Calculated properties

| compound | system | theory | remark | result |
|---|---|---|---|---|
| hydroxylated wz-ZnO(0001) (5.6 μ-OH nm⁻²) | F atom (bonded to Cl) of intact adsorbed ClF3, coverage 0.92 per nm² | r2SCAN ΔSCF on r2SCAN+rVV10 geometries | not checked against measurements; the slab has an unscreened polarization field; partly dissociated, with a bond stretched by over 18%; at best metastable, as a reacted form is lower; a bond of the surface opens; less sure, as electrons probably drifted into a level that the hole pulls down | F 1s XPS chemical shift with respect to the F atom of gas-phase ClF3 that is bound to Cl and lies 1.71 Å from its non-hydrogen neighbour -4.13 eV; final-state (screening) part of the F 1s shift (relative to F bonded to Cl in gaseous ClF3, 1.71 Å from its heavy neighbour) -2.49 eV |
| Si self-diffusion along the Σ7 (321)[-111] symmetric tilt grain boundary in diamond-cubic Si | charge 0 | PBEsol | not checked against measurements; not relaxed in its magnetic state | change in diffusion activation energy from bulk to boundary (direction of lowest activation energy) -1.24 eV |
| vapor-phase conversion of CoH(PF3)3 into CoH(SiH2Cl)Cl(PF3)3 via SiH2Cl2 oxidative addition | - | ωB97X-D3(BJ) | an atom bridges the metal and another atom in the product | silicon–chlorine distance across the broken bond in the product 2.72 Å; product Mayer bond order for the broken silicon–chlorine bond 0.20; r(Co–Si) for the bond formed in the product 2.27 Å; Co–Si Mayer bond order in the product (new bond) 0.67; r(Co–Cl) for the bond formed in the product 2.24 Å; Co–Cl Mayer bond order in the product (new bond) 0.79 |
| gas-phase dissociative electron attachment e⁻ + Al(MeCp)Me2 → Al(MeCp)Me⁻ (rearranged) + CH3 | - | CCSD(T)//ωB97X-D3(BJ) | not checked against measurements | 0 K thermochemical limit for the reaction 2.18 eV |